Computed values

1. thorium vanadium nitride (ThVN3) (R3c, no. 161): r2SCAN meta-GGA net magnetization 0.00 Bohr magnetons per atom
2. ThCr2Si2-type BaCo2As2(001) slab, another termination, nonmagnetic calculation: r2SCAN meta-GGA E_surf 0.91 J m⁻²
3. BaNiSn3 intermetallic (I4mm, no. 107): DFT (PBE) average volume per atom 26.2 A^3/atom
4. DyCoGa5 intermetallic (P4/mmm, no. 123), interstitial H (H_i): r2SCAN meta-GGA (remark: 4f moments left out) E_bind (single H interstitial) -0.63 eV, lattice volume expansion due to a single hydrogen interstitial 4.8 Å3, change in total magnetization of the cell upon insertion of one H atom 0.00 Bohr magnetons